| Compound | Symmetry | Method | Remark | ΔE_mix vs. I4/m NbCu4 and I4/m TiCu4 [meV/atom] |
|---|---|---|---|---|
| Ti2NbCu12 | I4/m | r²SCAN+rVV10 | doubtful: it includes the strain energy of another functional's geometry | 5.783 |